r2SCAN+rVV10 run on tetragonal Ti2N(110)/hexagonal Ru(10-10) finished: work of separation = 5.38 J/m², shortest distance across = 2.25 Å, contact potential = -1.35 eV
r2SCAN+rVV10 run on Pm-3m YMg(100) on C2/m CuAl(001) finished: work of separation = 3.07 J/m², shortest distance across = 2.65 Å, contact potential = -1.45 eV
r2SCAN+rVV10 run on P4132 Ta3Al2C(100) on P4/mbm Mo3B2(100) finished: work of separation = 5.39 J/m², shortest distance across = 1.55 Å, contact potential = 0.30 eV
r2SCAN+rVV10 run on cubic KZnF3(100)/rhombohedral Sr3V2O8(0001) finished: work of separation = 1.00 J/m², shortest distance across = 1.98 Å, interface dipole = 2.07 eV